crystal	space group	system	method	no. of unpaired electrons for defect charge +1	no. of unpaired electrons for defect charge 0
3R-molybdenum sulfoselenide	R3m	substitutional Re impurity at the Mo site	r²SCAN+rVV10 with HSE06 band edges	0.00	1